ordered Hf1.5Ti1.5In in C222 / vdW-DF3-opt1 / excess enthalpy over a mechanical mixture of I4/mmm Ti3In and I4/mmm Hf3In: 21.83 meV atom⁻¹